Computed values

crystal  system  functional  remark  infrared intensity (per cell, field normal to the surface) [km/mol]
α-cristobalite SiO2(101) with 4.9 Si-H per nm²  band of the bend of SiH bonded to three O (mixed with the motion of the slab's own bonds; 16 modes per cell), lateral cell size 1.6 nm²  r2SCAN+rVV10  not checked against measurements  56
clean Si(001)-2×1  band of the rock of SiH3 bonded to Si (2 modes per cell) at the reacting site after the step SiH4(g) → SiH3* + H* (at the two atoms of one dimer (bare Si and bare Si)), 2.4 nm² cell  rev-vdW-DF2  not checked against measurements; the product may have lower forms  1.1